DFT results

| compound | symmetry | case | method | calculated E<sub>gap</sub> [eV] |
|---|---|---|---|---|
| Sc<sub>4</sub>Ga<sub>3</sub>N<sub>7</sub> | Immm | - | HSE06 | 2.32 |
| Rb<sub>2</sub>CuAgZn<sub>2</sub>Se<sub>4</sub> | C2/m | -0.8% uniaxial strain along [100] | DD-r²SCANH | 3.33 |
| Zr<sub>3</sub>Te<sub>5</sub>Se | R3 | - | r²SCAN+SOC | 0.00 |
| ordered Zr<sub>0.5</sub>Hf<sub>0.5</sub>V<sub>2</sub> | F-43m | on the lattice of ZrV4W | r²SCAN | 0.00 |